When a hafnium dopant on a tantalum site (Hf$_{Ta}$) in copper(II) tantalate (No. 2) (1/8 substitution) is calculated with HSE06 (remark: not the ground state), the computed gap between the highest occupied and lowest unoccupied levels is 2.082 eV, the cell spin magnetic moment is 3 μB and the largest on-site spin moment is 0.776 μB.

We ran r2SCAN on Pt$_3$Ni$_3$Ge$_2$Si$_4$ (No. 25) and found that its electronic density of states near the Fermi level (within about 0.4 eV) is 0.276 states/eV per atom.

When RuRh$_2$Pd(110) surface (No. 123) (7.6 Å thin film) is calculated with r2SCAN+SOC, the electronic density of states near the Fermi level (within about 0.2 eV) is 1.274 states/eV per atom.

We ran HSE06 on Ac$_2$Cu$_2$O$_5$ (No. 12) (remark: doubtful: it includes the strain energy of another functional's geometry) and found that its heat of formation is -2.10 eV per atom.